Simulation summary

NH2/H-terminated AlN(10-10) (one NH2 on each surface Al, one H on each surface N), band of the wag of NH2 bonded to Al and Hf (mixed with the twist of NH2 bonded to Al and Hf; one mode per cell) at the reacting site after the step N-H* + Hf(NMe2)4 → N-Hf(NMe2)3* + HNMe2, 0.9 nm² cell
functional: rev-vdW-DF2
remark: the product may have lower forms
ω_harm: 824 cm^-1

H2O adsorbed on O-precovered Ir(111) with 5.8 O atoms per nm², 1.03 nm² cell
functional: RPBE//rev-vdW-DF2
remark: the same calculation in rev-vdW-DF2 missed its lab check on clean surfaces
E_ad (negative = bound): -0.27 eV
coverage-induced change in adsorption energy from the clean surface (positive if weaker): -0.19 eV

a-InGaZnO4 cooled at a rate of 3 × 10¹² K/s, O atom (neighbours Ga at 1.94 Å (which has 5 O), In at 2.08 Å (5 O), In at 2.20 Å (6 O), In at 2.24 Å (6 O)), defect-free, quenched sample 4
functional: r²SCAN ΔSCF
remark: not checked against measurements; a learned potential made the glass
core-electron binding energy shift ΔCEBE of O 1s from the O mean in the defect-free film: 0.20 eV

Os (P63/mmc), free-standing 0.22 nm thick (0001) film, 1 atomic layer
functional: DFT (r2SCAN)
remark: the relaxation wasn't fully converged; magnetic here, unlike the bulk, perhaps spuriously; functionals differ widely on its moments; a lower magnetic state may have been missed
g(E_F), electronic density of states per atom at the Fermi level: 1.51 states/(eV atom)

polar Pca2₁ phase of HfO2 with 3.12 cat.% Ca and compensating vacancies on 1.56% of O sites, (001) film at +2% biaxial strain, one quasi-random Hf31CaO63 cell, uniform polarization reversal with the polar and spacer layers swapping roles
functional: DFT (PBEsol)
remark: not checked against measurements
energy barrier for polarization reversal: 15.4 meV per formula unit
end-point energy difference of the switching path (final minus initial) at fixed dopant arrangement: 10.9 meV per formula unit
P_s along c (ΔP/2): 43.4 μC cm⁻²

gas-phase reaction Ti(NMe2)(OH)3 → Ti(OH)3 + NMe2
functional: ωB97M(2)//PBE0-D3(BJ)
remark: not checked against measurements
reaction enthalpy for bond cleavage at 298 K: 298.9 kJ mol⁻¹

the gas-phase addition MoO2Cl2 + SiH4 → Mo(SiH3O)(OH)Cl2
functional: r²SCAN-D4//ωB97X-D3(BJ)
remark: not checked against measurements
reaction enthalpy ΔH_r (298 K): -28.3 kJ mol⁻¹

a free-standing (100) film of 6 cation layers cut from antipolar orthorhombic (Pbca) ZrO2, indexed on a 10.1 × 5.3 × 5.1 Å cell, with 1 H2O taken up on each face per 27 Å² cell
functional: r²SCAN+rVV10
remark: not checked against measurements
average nearest-neighbour bond length in cation plane 1 counted inwards from the surface (mean of upper and lower faces): 2.114 angstrom
average nearest-neighbour bond length in cation plane 2 counted inwards from the surface (mean of upper and lower faces): 2.149 angstrom
average nearest-neighbour bond length in cation plane 3 counted inwards from the surface (mean of upper and lower faces): 2.151 angstrom

the reactant complex of the gas-phase reaction MoCl5 + cyclo[NHSiH2NHSiH2] → Mo(NHSiH2NHSiH2Cl)Cl4, doublet; second reactant: a molecular model of a silazane ring of two Si; surface modeled: silicon nitride
functional: ωB97X-D3(BJ)
overall charge on the first reactant's atoms by Hirshfeld (stockholder) partitioning: -0.10 e
net spin population (α − β) on the first reactant moiety: 0.99

In2O3 with an amorphous structure, In atom (bonded to 5 O at 2.05 to 2.27 Å), defect-free, quenched sample 3
functional: r²SCAN with semicore states
remark: such values missed their lab check, which had only other elements; a learned potential made the glass
¹¹⁵In C_Q: -253 MHz

reaction MoCl4* + SiCl3* → MoCl3* + SiCl4* on the Si-terminated Mo3Si(110) surface
functional: harmonic transition-state theory on RPBE//rev-vdW-DF2
remark: further bonds break past the saddle
log10 of the forward rate coefficient in s⁻¹ per surface site at 200 °C, for unit coverages of the reactants: -1.9
log10 of the forward rate coefficient in s⁻¹ per surface site at 300 °C, for unit coverages of the reactants: 0.7
log10 of the forward rate coefficient in s⁻¹ per surface site at 400 °C, for unit coverages of the reactants: 2.5
lg(k_rev/s⁻¹) at 300 °C, site-normalised, unit coverages: 2.9

*CH3CH2C(O)CHCHC → *CH3CHC(O)CHCHC + *H over Rh(211)
functional: RPBE//rev-vdW-DF2
forward barrier E_a,fwd, referenced to the adsorbed reactant: 0.53 eV

cubic Sc2O3 (Ia-3), vacancy of O next to a vacancy of O, charge 0, atom: Sc with 4 O at 2.12 Å, 2.1 Å from the defect
functional: r²SCAN ΔSCF
remark: such values missed their lab check, which had only other elements
Sc 2p core-level shift relative to the same site in the perfect crystal: -1.65 eV
Sc 2p XPS chemical shift vs. the mean of all scandium sites in the defect-free crystal: -1.67 eV
initial-state contribution to the Sc 2p core-level shift relative to the same site in the perfect crystal: -0.29 eV
core-hole screening component of the scandium 2p XPS chemical shift vs. the same crystallographic site in the defect-free crystal: -1.36 eV

breaking of the Ge-O bond in a cluster model of GeO2, Ge(OH)3-OGeH3, on reaction with HF2⁻ in the aqueous phase, 3 further explicit waters, etchant at 1 mol/L, associative path
functional: B3LYP-D4/C-PCM
remark: this method missed its lab check
ΔG at 25 °C from the lower to the upper of the two points defining the ωB97M-V barrier: 38.3 kJ mol⁻¹

Ge(111):H (1 H per top Ge), etch step (*Ge)GeI3 → *GeI + GeI2(g) (GeI2 leaving), 1.25 nm² cell
functional: HSE06-D3(BJ)//r²SCAN+rVV10
remark: not checked against measurements
reaction energy (to the adsorbed products, before desorption): 0.36 eV

gas-phase ion-pair formation e⁻ + Sn(NEtMe)2 → Sn(NEtMe)⁻ + NEtMe⁺ (rearranged) + e⁻
functional: r²SCAN-D4//ωB97X-D3(BJ)
remark: not checked against measurements
thermochemical reaction threshold ΔE(0 K): 6.94 eV

tetragonal molybdenum disilicide (I4/mmm, no. 139), Al diffusion by exchange with a vacancy, on Si's site, paired with a vacancy of Si
functional: RPBE on r²SCAN geometries
remark: not checked against measurements; may not be converged with the cell's size
E_b(solute–vacancy), with E_b > 0 for attraction: -0.14 eV

isolated Kr⁰–Rh⁰ atom pair, lowest electronic state found, spin-unrestricted
functional: scalar-relativistic r²SCAN
excess of α over β electrons at an interatomic distance of 0.8 Å: 1
excess of α over β electrons at an interatomic distance of 0.9 Å: 1
excess of α over β electrons at an interatomic distance of 1 Å: 1
excess of α over β electrons at an interatomic distance of 1.1 Å: 1
excess of α over β electrons at an interatomic distance of 1.2 Å: 1
excess of α over β electrons at an interatomic distance of 1.3 Å: 1

trigonal Ni2Al3 (P-3m1, no. 164), random vacancies on the Ni sublattice, 3.0 per 100 lattice sites, or 8% of the Ni sites, atoms at rest, averaged over directions
functional: PBEsol + Kubo-Greenwood
remark: not checked against measurements
electrical resistivity in the T → 0 limit: 19.9 μΩ·cm
residual resistivity per unit defect concentration: 6.6 μΩ cm per % of sites

F* on Ru(0001) with 9.8 pre-adsorbed F* per nm², 1.02 nm² cell
functional: r²SCAN+rVV10//rev-vdW-DF2
remark: the same calculation in rev-vdW-DF2 missed its lab check on clean surfaces
E_ad (negative = bound): -3.65 eV
coverage-induced change in adsorption energy from the clean surface (positive if weaker): 0.57 eV

the gas-phase ion-pair formation e⁻ + Ru(C2Me2)(CO)3 → Ru(C2Me2)(CO)2⁻ + CO⁺ + e⁻, C2Me2: 2-butyne
functional: ωB97M-V//ωB97X-D3(BJ)
remark: not checked against measurements
thermochemical reaction threshold ΔE(0 K): 14.27 eV

(benzene)(1,3-cyclohexadiene)ruthenium adsorbed on TiN(111), with a full layer of O in the places of the next N, and H on one O in three, coverage 1.08 per nm², intact
functional: r²SCAN+rVV10
remark: not checked against measurements; an idealized termination
energy of adsorption, negative when adsorption is favorable: -0.96 eV

gas-phase dissociative ionization e⁻ + ZnMe(vinyl) → ZnMe + C2H3⁺ + 2 e⁻
functional: CCSD(T)//ωB97X-D3(BJ)
remark: not checked against measurements
thermochemical reaction threshold ΔE(0 K): 12.22 eV

monoclinic GaAl7N8 (Cm, no. 8), As_Al defect, an ordered alloy, on the 2a site with 4 N neighbours at a mean 1.90 Å
functional: G₀W₀@r²SCAN + r²SCAN relaxation energies
remark: a charge may not be stable; the host's gap may be too narrow; not converged with the cell's size; not checked against measurements
acceptor level (0/−1) above E_v: 4.93 eV
double acceptor level (−1/−2) above E_v: 4.83 eV